When an ordered monolayer of the thiol C2H6S (R-SH → RS* + ½ H2, R = ethyl) on pristine Ru(0001) (1-molecule cell, 3.97 molecules/nm²) is calculated with rev-vdW-DF2, the ⟨N_bonds⟩ (molecule–surface) is 3 per molecule and the mean molecule–substrate sulfur–ruthenium bond distance is 2.32 Å.

We ran rev-vdW-DF2 on an ordered monolayer of the phosphonic acid C6H7O3P (R-PO(OH)2 → RPO3* + H2, R = phenyl) on pristine W(110) (1-molecule cell, 3.54 molecules/nm²) and found that its ⟨N_bonds⟩ (molecule–surface) is 3 per molecule and its mean molecule–substrate oxygen–tungsten bond distance is 2.07 Å.